Simulation summary

r2SCAN gives heavily Zn-doped 4H-SiC (P6_3mc) with 6.25% substitution on the Si sublattice (3.0×10²¹ cm⁻³) (neutral dopants in periodic images, 4 C neighbours (hexagonal site), cell of undoped host at r2SCAN, 3m) (remark: not checked against measurements; another form is close in energy, and other methods may prefer it) a mean nearest-neighbor distance of Zn of 2.029 Å, a shortest nearest-neighbor distance of Zn of 1.968 Å, a longest nearest-neighbor distance of Zn of 2.050 Å, a displacement of Zn from the lattice site of 0.06 Å, a magnetic moment per dopant of 0.42 μB and a mean nearest-neighbor distance of the replaced atom in the undoped host of 1.888 Å.